First-principles data

Within harmonic transition-state theory on optB88-vdW//rev-vdW-DF2, the dissociation of adsorbed SiH4 into SiH3* and H* on Ir(211) bearing 1.6 hexafluoroacetylacetonate per nm² (1.82 nm² cell, hfac: hexafluoroacetylacetonate) (remark: the same calculation in rev-vdW-DF2 missed its lab check on clean surfaces' barriers; the saddle is mainly another motion than the bond's breaking; may be too fast, as any rise to the separated fragments isn't counted; a reactant or product has no intact minimum) is found to have a log10 of the reactive sticking coefficient at 300 °C, neglecting site blocking by the layer of -2.5.

the reaction RhCl3* → RhCl2* + Cl* on Rh(111) precovered with 5.0 C2H5 per nm² (1.01 nm² cell) was studied in harmonic transition-state theory on RPBE//rev-vdW-DF2 (remark: no saddle, and the path may rise further; may be too fast, as any rise to the separated fragments isn't counted), where its log10 of the reactive sticking coefficient at 300 °C, neglecting site blocking by the layer equals 0.0.

Within harmonic transition-state theory on rev-vdW-DF2, the reaction (CH3)3CNH2* → (CH3)3CNH* + H* on Mo(110) precovered with 2.3 acac per nm² (1.75 nm² cell, acac: acetylacetonate) (remark: this method missed its lab check on clean surfaces' barriers; the layer has a lower arrangement that the search missed; the barrier may be too high, as the path starts above the reactants' lowest state; any barrier to entering the layer is left out; may be too fast, as any rise to the separated fragments isn't counted) is found to have a log10 of the reactive sticking coefficient at 300 °C, neglecting site blocking by the layer of -5.5.

Within harmonic transition-state theory on optB88-vdW//rev-vdW-DF2, the dissociation of CH4* into CH3* and H* on the Si-terminated NbSi2(10-12) surface precovered with 15.6 Si atoms/nm² (slab area 1.53 × 10⁻¹⁴ cm² per cell) (remark: the same calculation in rev-vdW-DF2 missed its lab check on clean surfaces' barriers; the layer has a lower arrangement that the search missed; the layer is metastable; may be too fast, as any rise to the separated fragments isn't counted) is found to have a log10 of the reactive sticking coefficient at 300 °C of -16.5.

Within harmonic transition-state theory on optB88-vdW//rev-vdW-DF2, SiH4(ads) → SiH3(ads) + H(ads) on Me-amd-precovered (1.9 nm⁻²) Ni/Si-terminated NiSi(111) (1.54 nm² cell, Me-amd: N,N'-dimethylacetamidinate) (remark: the same calculation in rev-vdW-DF2 missed its lab check on clean surfaces' barriers; the search may have missed a lower arrangement of the layer) is found to have a log10 of the reactive sticking coefficient at 300 °C, neglecting site blocking by the layer of -4.7.

Within harmonic transition-state theory on rev-vdW-DF2, the reaction Ti(N(CH3)2)3(Cp)* → Ti(CH3NCH2)(N(CH3)2)2(Cp)* + H* on Si-terminated C54-TiSi2(111) precovered with 13.2 H per nm² (slab area 1.82 × 10⁻¹⁴ cm² per cell) (remark: this method missed its lab check on clean surfaces' barriers; the layer has a lower arrangement that the search missed; the surface itself rearranges; counts from the reactant's rearranged layer; the top may be too high, as its layer is in a higher form than the reactant's; the search may have missed a lower arrangement of the layer; may include a further rebuilding of the surface; no saddle, and the path may rise further; may be too fast, as any rise to the separated fragments isn't counted) is found to have a log10 of the reactive sticking coefficient at 300 °C, neglecting site blocking by the layer of -9.8.

Within harmonic transition-state theory on RPBE//rev-vdW-DF2, the reaction Ru(CH2CHCHCH2)(PhEt)* → Ru(cyclo[C(CHCH3)CHCHCHCHCH])(CH2CHCHCH2)* + H* on Ru(0001) precovered with 0.6 PhEt per nm² (1.59 nm² cell, PhEt: ethylbenzene) (remark: the barrier may be far too high, as the path may not begin at the reactant's lowest pose; may be too fast, as any rise to the separated fragments isn't counted) is found to have a log10 of the reactive sticking coefficient at 300 °C, neglecting site blocking by the layer of -11.5.

the reaction SiH3N(CH3)2* → N(CH3)2* + SiH3* on Co/Si-terminated CoSi(100) precovered with 1.3 iPr-amd per nm² (1.56 nm² cell, iPr-amd: N,N'-diisopropylacetamidinate) was studied in harmonic transition-state theory on r2SCAN+rVV10//rev-vdW-DF2 (remark: the same calculation in rev-vdW-DF2 missed its lab check on clean surfaces' barriers; the program warned about an electronic state; only an estimate, as no saddle converged; the slab's lower magnetic state isn't used; may be too fast, as any rise to the separated fragments isn't counted), where its log10 of the reactive sticking coefficient at 300 °C, neglecting site blocking by the layer equals -3.3.

the reaction MoF5* → MoF4* + F* on Si-terminated tetragonal MoSi2(112) precovered with 14.5 F per nm² (1.24 nm² cell) was studied in harmonic transition-state theory on r2SCAN+rVV10//rev-vdW-DF2 (remark: the same calculation in rev-vdW-DF2 missed its lab check on clean surfaces' barriers; the layer has a lower arrangement that the search missed; the surface itself rearranges; counts from the reactant's rearranged layer; the top may be too high, as its layer is in a higher form than the reactant's; may include a further rebuilding of the surface; may be too fast, as any rise to the separated fragments isn't counted), where its log10 of the reactive sticking coefficient at 300 °C, neglecting site blocking by the layer equals -7.1.

the reaction SiCl4* → SiCl3* + Cl* on Ru/Si-terminated CsCl-type RuSi(110) precovered with 2.1 tmm per nm² (0.97 nm² cell, tmm: trimethylenemethane) was studied in harmonic transition-state theory on RPBE//rev-vdW-DF2 (remark: may be too fast, as any rise to the separated fragments isn't counted; DFT didn't follow the whole path), where its log10 of the reactive sticking coefficient at 300 °C, neglecting site blocking by the layer equals -16.4.

Within harmonic transition-state theory on RPBE//rev-vdW-DF2, the elementary step Al(C2H5)3* → Al(C2H5)2* + C2H5* on Al3Sc(111) (Al/Sc termination) precovered with 6.9 Br per nm² (slab area 1.16 × 10⁻¹⁴ cm² per cell) (remark: may be too fast, as any rise to the separated fragments isn't counted) is found to have a log10 of the reactive sticking coefficient at 300 °C, neglecting site blocking by the layer of -19.0.

AlI3* → AlI2* + I* on NiAl(110) (Al/Ni-terminated) with 1.2 nm⁻² of preadsorbed N,N'-diisopropylacetamidinate (1.64 nm² cell, iPr-amd: N,N'-diisopropylacetamidinate) was studied in harmonic transition-state theory on r2SCAN+rVV10//rev-vdW-DF2 (remark: the same calculation in rev-vdW-DF2 missed its lab check on clean surfaces' barriers; no saddle was found on the path; may be too fast, as any rise to the separated fragments isn't counted), where its log10 of the reactive sticking coefficient at 300 °C, neglecting site blocking by the layer equals 0.0.

the reaction Si2Cl6* → 2 SiCl3* on Ni-terminated δ-Ni2Si(100) (axes b < a < c) precovered with 3.8 CO per nm² (slab area 1.05 × 10⁻¹⁴ cm² per cell) was studied in harmonic transition-state theory on RPBE//rev-vdW-DF2 (remark: the layer rearranges into a higher form than its reference, and a lower one may exist; DFT didn't follow the whole path; may be too fast, as any rise to the separated fragments isn't counted), where its log10 of the reactive sticking coefficient at 300 °C, neglecting site blocking by the layer equals -31.7.

Within harmonic transition-state theory on rev-vdW-DF2, RhCl(CO)2* → Rh(CO)2* + Cl* (MnP-type RhSi(011), b < a < c, Si-terminated, precovered with 12.6 Si nm⁻²) (slab area 1.58 × 10⁻¹⁴ cm² per cell) (remark: this method missed its lab check on clean surfaces' barriers; the saddle has no imaginary mode on a rigid slab; the search may have missed a lower arrangement of the layer; the saddle is mainly another motion than the bond's breaking; may be too fast, as any rise to the separated fragments isn't counted) is found to have a log10 of the reactive sticking coefficient at 300 °C of 0.0.

Within harmonic transition-state theory on optB88-vdW//rev-vdW-DF2, the reaction WO2Cl2* → WO2Cl* + Cl* on Si-terminated tetragonal WSi2(112) precovered with 5.6 I per nm² (1.24 nm² cell) (remark: the same calculation in rev-vdW-DF2 missed its lab check on clean surfaces' barriers; the saddle has no imaginary mode on a rigid slab; the surface itself rearranges; counts from the reactant's rearranged layer; the top may be too high, as its layer is in a higher form than the reactant's; may include a further rebuilding of the surface; may be too fast, as any rise to the separated fragments isn't counted) is found to have a log10 of the reactive sticking coefficient at 300 °C, neglecting site blocking by the layer of -0.9.

the reaction SiH3N(CH3)2* → SiH2N(CH3)2* + H* on Si-terminated TaSi2(10-12) precovered with 7.9 Br per nm² (1.53 nm² cell) was studied in harmonic transition-state theory on optB88-vdW//rev-vdW-DF2 (remark: the same calculation in rev-vdW-DF2 missed its lab check on clean surfaces' barriers; the layer has a lower arrangement that the search missed; the surface itself rearranges; the layer rearranges into a higher form than its reference, and a lower one may exist; may include a further rebuilding of the surface; may be too fast, as any rise to the separated fragments isn't counted), where its log10 of the reactive sticking coefficient at 300 °C, neglecting site blocking by the layer equals -14.0.

the elementary step IrCl3* → IrCl2* + Cl* on the Si-precovered (7.6 per nm²) Si-terminated IrSi(011) surface, axes b < a < c (slab area 1.57 × 10⁻¹⁴ cm² per cell) was studied in harmonic transition-state theory on rev-vdW-DF2 (remark: this method missed its lab check on clean surfaces' barriers; no saddle, as the path falls straight to the products; may be too fast, as any rise to the separated fragments isn't counted), where its log10 of the reactive sticking coefficient at 300 °C equals 0.0.

the reaction Ru(Me-amd)2(CO)2* → Ru(CH3NC(CH3)NCH2)(Me-amd)(CO)2* + H* on Al-terminated RuAl(100) precovered with 1.9 Me-amd per nm² (1.61 nm² cell, Me-amd: N,N'-dimethylacetamidinate) was studied in harmonic transition-state theory on rev-vdW-DF2 (remark: this method missed its lab check on clean surfaces' barriers; any barrier to entering the layer is left out; may be too fast, as any rise to the separated fragments isn't counted), where its log10 of the reactive sticking coefficient at 300 °C, neglecting site blocking by the layer equals -2.6.

Within harmonic transition-state theory on rev-vdW-DF2, the reaction AlI3* → AlI2* + I* on Al-terminated γ-TiAl(110) precovered with 3.7 CH3CH(CH3)O per nm² (slab area 1.37 × 10⁻¹⁴ cm² per cell) (remark: this method missed its lab check on clean surfaces' barriers; the saddle has no imaginary mode on a rigid slab; the layer rearranges into a higher form than its reference, and a lower one may exist; the search may have missed a lower arrangement of the layer; the barrier may be too low, as DFT didn't follow the whole path; any barrier to entering the layer is left out; an earlier saddle may be higher; may be too fast, as any rise to the separated fragments isn't counted) is found to have a log10 of the reactive sticking coefficient at 300 °C, neglecting site blocking by the layer of -1.1.

the elementary step Si3H8* → SiH3SiHSiH3* + H* on the Si-precovered (15.8 per nm²) Si-terminated PtSi(011) surface, axes b < a < c (slab area 1.58 × 10⁻¹⁴ cm² per cell) was studied in harmonic transition-state theory on RPBE//rev-vdW-DF2 (remark: the surface itself rearranges; the search may have missed a lower arrangement of the layer), where its log10 of the reactive sticking coefficient at 300 °C equals -13.3.

the surface step Al(CH3)2Cl(ads) → Al(CH3)Cl(ads) + CH3(ads) on Al/Co-terminated CoAl(110) with a preadsorbed CH3 coverage of 6.6 nm⁻² (slab area 0.91 × 10⁻¹⁴ cm² per cell) was studied in harmonic transition-state theory on optB88-vdW//rev-vdW-DF2 (remark: the same calculation in rev-vdW-DF2 missed its lab check on clean surfaces' barriers; the barrier may be too high, as the path starts above the reactants' lowest state; the saddle has no imaginary mode on a rigid slab; may be too fast, as any rise to the separated fragments isn't counted), where its log10 of the reactive sticking coefficient at 300 °C, neglecting site blocking by the layer equals -11.3.